Within r2SCAN+U+rVV10, TlAg2MoBr8 [P-1] is found to have an electron mass within layers of 1.8 m_e, an electron density of states mass of 2.0 m_e, an effective density of conduction states at 300 K of 7e+19 per cm³, a distance to the next conduction band of its spin of 0.27 eV, a hole mass of 2.9 m_e and a hole mass within layers of 2.5 m_e.
PtSnSe4 [C2/m] was studied in r2SCAN+rVV10, where its electron mass within layers equals 0.52 m_e, its electron density of states mass equals 1.8 m_e, its effective density of conduction states at 300 K equals 6e+19 per cm³, its distance to the next conduction band equals 0.66 eV, its hole mass equals 0.42 m_e and its hole mass within layers equals 1.1 m_e.
Within r2SCAN+rVV10, MnGaSe3 [C2/m] is found to have an electron mass within layers of 4.0 m_e, an electron density of states mass of 7.3 m_e, an effective density of conduction states at 300 K of 5e+20 per cm³, a distance to the next conduction band of its spin of 0.00 eV, a hole mass of 0.84 m_e and a hole mass within layers of 1.2 m_e.
Within r2SCAN+rVV10, Au2SCl2 [P-1] is found to have an electron mass within layers of 0.64 m_e, an electron density of states mass of 1.2 m_e, an effective density of conduction states at 300 K of 3.4e+19 per cm³, a distance to the next conduction band of 0.36 eV, a hole mass of 0.68 m_e and a hole mass within layers of 0.52 m_e.
Within r2SCAN+rVV10, HoBr2Cl [C2/m] is found to have an electron mass within layers of 1.2 m_e, an electron density of states mass of 2.6 m_e, an effective density of conduction states at 300 K of 1e+20 per cm³, a distance to the next conduction band of 0.06 eV, a hole mass of 1.8 m_e and a hole mass within layers of 2.4 m_e.
RbLiPbS2 [C2/m] was studied in r2SCAN+rVV10, where its electron mass within layers equals 0.32 m_e, its electron density of states mass equals 0.42 m_e, its effective density of conduction states at 300 K equals 6.9e+18 per cm³, its distance to the next conduction band equals 0.81 eV, its hole mass equals 2.4 m_e and its hole mass within layers equals 3.7 m_e.
CuMg2Cl6 [C2/m] was studied in r2SCAN+rVV10, where its electron mass within layers equals 3.8 m_e, its electron density of states mass equals 3.2 m_e, its effective density of conduction states at 300 K equals 1.4e+20 per cm³, its distance to the next conduction band of its spin equals 4.53 eV, its hole mass equals 1.7 m_e and its hole mass within layers equals 1.3 m_e.
Within r2SCAN+rVV10, RuHBrCl6 [C2] is found to have an electron mass within layers of 7.2 m_e, an electron density of states mass of 10 m_e, an effective density of conduction states at 300 K of 8.1e+20 per cm³, a distance to the next conduction band of its spin of 0.17 eV, a hole mass of 7.4 m_e and a hole mass within layers of 5.3 m_e.
Within r2SCAN+rVV10, BiSAt [P2_1/m] is found to have an electron mass within layers of 0.19 m_e, an electron density of states mass of 0.34 m_e, an effective density of conduction states at 300 K of 5.1e+18 per cm³, a distance to the next conduction band of 0.92 eV, a hole mass of 1.2 m_e and a hole mass within layers of 1.0 m_e.
Within r2SCAN+rVV10, UH2Br2 [C2/m] is found to have an electron mass within layers of 3.3 m_e, an electron density of states mass of 6.0 m_e, an effective density of conduction states at 300 K of 3.6e+20 per cm³, a distance to the next conduction band of its spin of 0.14 eV, a distance to the conduction bottom of the other spin of 0.71 eV and a hole mass of 2.9 m_e.
PbTe [Cmcm] was studied in r2SCAN+rVV10, where its electron mass within layers equals 0.94 m_e, its electron density of states mass equals 0.68 m_e, its effective density of conduction states at 300 K equals 1.4e+19 per cm³, its distance to the next conduction band equals 0.41 eV, its hole mass equals 0.20 m_e and its hole mass within layers equals 0.14 m_e. In experiments on PbTe (Fm-3m), the hole mass is 0.3 m_e (polycrystal, 1e+20 carriers per cm³, 298 K, p-type, free-carrier optical mass, tentative value, two valence bands probably occupied, infrared reflectivity).
Within r2SCAN+rVV10, CH3N5OZn [Pbcm] is found to have an electron mass within layers of 2.9 m_e, an electron density of states mass of 2.9 m_e, an effective density of conduction states at 300 K of 1.3e+20 per cm³, a distance to the next conduction band of 0.02 eV, a hole mass of 4.5 m_e and a hole mass within layers of 3.9 m_e.